{"formula": "elementary step SiHN(CH₃)₂* → N(CH₃)₂* + SiH* over the Si termination of hexagonal MoSi₂(101̄1)", "xc": "r2SCAN+rVV10//rev-vdW-DF2", "remark": "not checked against measurements", "reaction energy (each species adsorbed separately) [eV]": -0.11}
{"formula": "4H-SiC", "sg": "P63mc", "case": "Mn on Si's site, 4H polytype, charge 0, spin 3/2, on the hexagonal site of Si, about C3v symmetry, nucleus: Mn with 4 C at 1.96 to 2.00 Å, part of the defect and with the most spin", "xc": "HSE06 hybrid DFT", "remark": "transition-metal guests' couplings missed their lab check; may be spin-contaminated; the orbital term is left out, and may be large", "isotropic ⁵⁵Mn hyperfine coupling a [MHz]": -69.6, "axial ⁵⁵Mn hyperfine coupling b (A∥ = a + 2b) [MHz]": 30.8}
{"formula": "Mg_1 on Mo(110)", "xc": "r2SCAN+rVV10", "distance to the nearest Mo atom (at the easiest hop's saddle) [Å]": 2.76, "height above the clean surface's outermost atom (at the easiest hop's saddle) [Å]": 2.33, "Bader charge (at the easiest hop's saddle) [e]": 1.00, "magnitude of its Hirshfeld spin moment (at the easiest hop's saddle) [μB]": 0.00}
{"formula": "Au(111) with 0.9 Br per nm² on its terrace", "case": "etch step *Au + *Br → AuBr(g) (the Au is an adatom, and takes Br from the terrace), 1.16 nm² cell", "xc": "RPBE//r2SCAN+rVV10", "remark": "not checked against measurements", "desorption energy of the gaseous product [eV]": 1.20}
{"formula": "the gas-phase reaction Ge(tBu)Cl3 → GeHCl3 + Me2C=CH2", "xc": "CCSD(T)//PBE0-D3(BJ)", "remark": "not checked against measurements", "reaction enthalpy at 298 K [kJ/mol]": 132.0}
{"formula": "wurtzite AlN with 33.3% Dy on the cation sublattice", "case": "cell and ions relaxed to zero stress, single Al₃₂Dy₁₆N₄₈ SQS cell", "xc": "HSE06 hybrid DFT", "remark": "this method missed its lab check; 4f levels left out", "computed band gap (counting any defect levels) [eV]": 3.85}
{"formula": "low-density amorphous InGaZnO₄ (5.53 g/cm³)", "case": "O atom (bonded to 1 In, 1 Ga and 1 Zn; 1.62 Å from the defect) at interstitial H (charge +1; as a hydroxyl; nearest metals Zn at 2.5 Å, In at 2.6 Å, In at 2.6 Å, In at 2.7 Å and Ga at 2.9 Å)", "xc": "r2SCAN meta-GGA", "remark": "not checked against measurements; a learned potential made the glass; without the cell's charged background, about 0.2 eV higher per unit of positive charge; with the core hole its sign may differ", "initial-state O 1s binding-energy shift (relative to its element's mean in the defect-free film) [eV]": 0.42, "initial-state O 1s binding-energy shift (relative to the same atom without the defect) [eV]": 0.68}
{"formula": "rhombohedral GeTe", "case": "Ni interstitial", "xc": "HSE06 hybrid DFT", "distance from the Ni atom to its nearest neighbour, Ge (charge +1) [Å]": 2.56, "distance from the Ni atom to its nearest neighbour, Ge (charge 0) [Å]": 2.32}
{"formula": "pair of neutral Se and Cs atoms in vacuum", "case": "b = 0 trajectory on the lowest electronic state found, as a function of relative translational energy", "xc": "scalar-relativistic CCSD(T)", "remark": "not checked against measurements", "distance of closest approach (at 1 eV) [Å]": 2.190, "distance of closest approach (at 3 eV) [Å]": 2.062, "distance of closest approach (at 10 eV) [Å]": 1.821, "distance of closest approach (at 30 eV) [Å]": 1.540, "distance of closest approach (at 100 eV) [Å]": 1.221, "distance of closest approach (at 300 eV) [Å]": 0.938}
{"formula": "H-Si(111) surface with each top Si atom singly terminated", "case": "etch step (*Si)3Si• + Br2(g) → (*Si)3SiBr + Br(g) (the dangling bond taking Br from Br2), in-plane cell area of 1.15 nm²", "xc": "r2SCAN+rVV10", "remark": "without the halogen atom's spin-orbit coupling", "zero-point correction to the reaction energy (from the separated reactants to the separated products) [eV]": 0.01}
{"formula": "adsorbate-free anatase TiO₂(101)", "case": "etch step CCl4(g) → CCl3 (near the surface, with no covalent bond to it) + Cl (on 1 Ti), where the CCl3 is held as a cation (CCl4 breaking its C-Cl bond), cell area 1.16 nm²", "xc": "r2SCAN+rVV10", "remark": "the saddle may be that of another motion", "zero-point correction to the activation barrier (from the adsorbed state) [eV]": -0.01, "zero-point correction to the transition-state energy (relative to the separated reactants) [eV]": 0.00}
{"formula": "GaAs", "sg": "F4̄3m", "case": "substitutional S on the As site at the Ga-core undissociated 60° dislocation, Burgers vector 1/2⟨110⟩, line along ⟨110⟩, glide plane (111), core structure: glide set, with a 5/7 ring and a single period, one defect per 16.0 Å of line", "xc": "r2SCAN meta-GGA", "remark": "this method missed its lab check in Si; includes the potential of a charged line, which depends on the cell", "binding energy to the dislocation (positive if they attract, charge +1) [eV]": 0.38}
{"formula": "4-atom Ru cluster on the bare IrO₂(110) surface", "case": "most favorable adsorption geometry found, cluster unreacted with the surface", "xc": "r2SCAN+rVV10", "remark": "this method missed its lab check; the thin slab distorts", "energy per atom relative to the bulk metal [eV]": 1.26, "binding energy per atom against free atoms (positive if bound) [eV]": 5.41, "energy to split into adsorbed clusters of 2 and 2 atoms [eV]": 1.36}
{"formula": "gas-phase fragmentation of the rearranged HfH₂Cl₂⁺ cation to HfH₂Cl⁺ and atomic chlorine", "xc": "ωB97M-V//ωB97X-D3(BJ)", "remark": "not checked against measurements", "dissociation energy at 0 K [eV]": 3.73}
{"formula": "splitting of the Si–Si linkage in Si(SiH₃)F₂-SiH₃ (a molecular model of silicon) by the combined action of HF and ethanoic acid in water", "case": "with 3 extra water molecules treated explicitly, 1 mol L⁻¹ preassembled etchant, via an associative pathway", "xc": "r2SCAN-D4/SMD//B3LYP-D4", "remark": "this method missed its lab check; rough, as its top isn't a saddle; B3LYP-D4 and ωB97M-V disagree, so the saddle may be misplaced", "Gibbs energy barrier at 25 °C (largest rise from the reactants or any minimum reached first) [kJ/mol]": 69.9, "log10 of the Eyring rate per bond in s⁻¹ (25 °C, 1 mol/L of preassociated etchant)": 0.6}
{"formula": "C–F bond scission of adsorbed CF to C* and F* on Ir(211)", "xc": "rev-vdW-DF2", "C-F distance in the transition state (breaking bond) [Å]": 1.88, "magnitude of the transition state's imaginary frequency (rigid slab) [cm-1]": 311, "net Bader charge on the adsorbate in the transition state [e]": -0.84, "zero-point correction to the forward barrier [eV]": -0.07}
{"formula": "bare NiSi(010), in the setting Pnma, whose b is the shortest axis", "case": "O atom (bonded to H and C, and to Ni of the surface) of intact adsorbed CF3COOH, coverage 0.89 per nm²", "xc": "r2SCAN ΔSCF on r2SCAN+rVV10 geometries", "remark": "its lab check passed, but had no case like this; the thin slab distorts; the surface is metastable, as it has a lower form; at best metastable, as a reacted form is lower", "core-level O 1s binding energy (from the Fermi level, calibrated to one measured line) [eV]": 533.17}
{"formula": "amorphous multicomponent oxide with In, Ga and Zn cations in a mole ratio of 10:1:1", "case": "O atom (bonded to 4 In at 2.10 to 2.27 Å), pristine structure from quench run 2", "xc": "r2SCAN with semicore states", "remark": "such values missed their lab check; a learned potential made the glass", "quadrupole coupling C_Q of ¹⁷O [MHz]": -2.38}
{"formula": "amorphous carbon-doped silicon oxide (SiCOH) with a methyl/Si molar ratio of two thirds (represented by Si₂₇C₁₈O₄₅H₅₄)", "case": "reaction Si-CH3 + HBr → Si-Br + CH4 of one molecule with one Si-CH3 bond, transition state of attack on Si (linked to 3 O, 1 C) with C leaving (linked to 3 H, 1 Si, at 109°/110°/113° to the bond), for one representative linkage of 1.83 Å", "xc": "r2SCAN+rVV10", "remark": "the glass is a bond-switching model; other bonds change too", "Bader charge of the attacked Si [e]": 3.15, "Bader charge of the leaving C [e]": -0.44, "Bader charge of the molecule's Br [e]": -0.63, "Bader charge of the transferred H [e]": 0.02}
{"formula": "one Al atom adsorbed on the Ta-terminated side of a clean θ-TaN(0001) slab", "xc": "r2SCAN+rVV10", "remark": "this method missed its lab check on barriers; the slab's magnetism may be an artefact", "hopping diffusion barrier in the easiest direction [eV]": 0.224}
{"formula": "gas-phase reaction SiBr4 → SiBr3 + Br", "xc": "r2SCAN+rVV10//PBE0-D3(BJ)", "reaction enthalpy at 298 K [kJ/mol]": 355.4}
{"formula": "freestanding (112)-oriented tetragonal HfO₂ (P42/nmc) thin film with a thickness of 8 cation layers", "case": "H₂O adsorbed on both surfaces at 3 per 36 Å² each, indexed to lattice parameters 3.6, 3.6 and 5.2 Å", "xc": "LDA on r2SCAN+rVV10 geometries", "remark": "not checked against measurements", "energy of the crystal that it was cut from relative to the bulk monoclinic (P21/c) phase [meV per cation]": 114.6}
{"formula": "gas-phase ion-pair formation e⁻ + PH2Et → PHEt⁺ (rearranged) + H⁻ + e⁻", "xc": "r2SCAN-D4//ωB97X-D3(BJ)", "remark": "not checked against measurements", "thermochemical threshold energy at 0 K [eV]": 10.62}
{"formula": "OH-terminated amorphous Al₂O₃ (7.2 OH nm⁻²)", "case": "reaction PhCOOH → C7H5O2* + H* (by O-H scission; PhCOOH = benzoic acid), supercell area of 1.11 nm²", "xc": "r2SCAN+rVV10", "remark": "this method missed its lab check on barriers; one patch of a glass that a learned potential made; other bonds change too; the slab has a lower form", "transition-state energy (relative to the separated reactants) [eV]": -1.38}